Simulation summary

rev-vdW-DF2 predicts that Rh(CH2CHCH2) adsorbed on Al/Rh-terminated RhAl(110) precovered with 3.0 Cl per nm² (1.01 nm² cell) (remark: the layer rearranges into a higher form than its reference, and a lower one may exist) has a net Bader charge of the adsorbate of -0.43 e, a Δφ on adsorption of -0.65 eV and a wavenumber of the stiffest harmonic adsorbate mode of 3123 cm^-1.

HSE06 on r²SCAN geometries predicts that an In atom (bonded to 5 O; 3.70 Å from the defect) at interstitial H (charge -1; as H on metal; nearest metals In at 1.8 Å, In at 2.0 Å, Zn at 2.9 Å, Zn at 3.1 Å and In at 3.4 Å) in indium zinc oxide (amorphous, 2 In per 1 Zn) (remark: such values missed their lab check, which had only other elements; a learned potential made the glass; usually not the lowest form at this charge) has a ¹¹⁵In quadrupolar coupling constant C_Q of -318 MHz.

PBEsol on r²SCAN geometries gives Re_Si in MoSi₂ in I4/mmm (rich limits set by the pure elements or spontaneous vacancies, ignoring other compounds) (remark: not checked against measurements; may not be converged with the cell's size) a heat of solution of bulk rhenium at the Mo-rich limit of 3.37 eV and a heat of solution of bulk rhenium at the Si-rich limit of 4.28 eV.

PBEsol on r²SCAN+rVV10 geometries predicts that a wurtzite Al₀.₆₇Sc₀.₃₃N(0001) film sandwiched between Ti-terminated TiN(111) electrodes under short-circuit conditions (8 cation planes thick, ordered alloy with zigzag chains of the rarer cation, rock-salt TiN strained to fit the film, single domain, with 1/3 O added for each outermost cation at its top interface, polarized toward the top interface) (remark: not checked against measurements; the electrode is strained by up to 5.6%) has an out-of-plane electric field E_film (negative if opposed to the polarization P) of 4.6 MV/cm.

r²SCAN on HSE06 geometries gives C on O's site next to Si on Ga's site in β-Ga2O3 in C2/m (charge 0, spin 1/2, on the Ga site with 4 O at a mean 1.84 Å and the O site with 3 Ga at a mean 1.87 Å, about C1 symmetry, nucleus: O with 3 Ga at 1.85 to 1.94 Å, 2.97 Å from the atom with the most spin) a ¹⁷O nuclear quadrupole coupling e²Qq/h of 6.53 MHz and a Voronoi atomic spin population ρ of 0.031 electrons.

r²SCAN on HSE06 geometries predicts that Caᵢ in Si (charge 0, spin 1, about C3v symmetry, nucleus: Si with 4 Si at 2.31 to 2.49 Å and 1 Ca at 2.56 Å, 2.56 Å from the atom with the most spin, mean of 3 alike) (remark: probably depends on the cell's size) has a Voronoi atomic spin population ρ of 0.029 electrons.

LDA predicts that 1 Sc_Mg + 1 N_O in 16-formula-unit rock-salt MgO (lowest arrangement found, stress-free, space group I4mm, pseudocubic axes a ≤ b ≤ c) (remark: not checked against measurements; includes local shifts around the defects) has a mean Mg polar displacement along the a axis of 0.000 Å, an average polar displacement of Mg along b of 0.000 Å, an average c-axis polar displacement of magnesium atoms of 0.004 Å and an ionic polarisation (point-charge model, formal valences) of 2.2 μC cm⁻².

RPBE//r²SCAN+rVV10 predicts that the reaction O-H* + O-In(OH)2* → (O)2In(OH)* + H2O (condensation; following O-H* + InMe3 → O-InMe2* + CH4 and then O-InMe2* + H2O → O-InMe(OH)* + CH4 and then O-InMe(OH)* + H2O → O-In(OH)2* + CH4; the grafted In is bonded to one O and one OH of the surface) on OH-terminated amorphous SiO₂ (4.1 OH nm⁻²) (1.45 nm² cell) (remark: not checked against measurements; one patch of a glass that a learned potential made) has a reaction energy to the separated products of 0.80 eV, a reaction energy to the infinitely separated products, at the most favorable site found of 0.73 eV, a surface reaction energy before desorption of the gaseous product of 0.07 eV and a desorption energy E_des of the gaseous product of 0.73 eV.